Simulation summary

SrFeO3 (strontium ferrate(IV)) (Pm-3m), start: HSE06 by spin-polarised G0W0@HSE06 -> onset of empty d states above EC in HSE06-based G0W0 0.00 eV
As1 Ni1 O7 Tc1 (P-3), start: HSE06 by spin-polarised G0W0@HSE06 -> onset of empty d states above EC in HSE06-based G0W0 0.00 eV
Al3 Mo1 O6 (R3), start: HSE06 by spin-polarised G0W0@HSE06 -> onset of empty d states above EC in HSE06-based G0W0 0.00 eV
Fe2 Mg1 O3 (C2/c), start: HSE06 by spin-polarised G0W0@HSE06 -> onset of empty d states above EC in HSE06-based G0W0 0.75 eV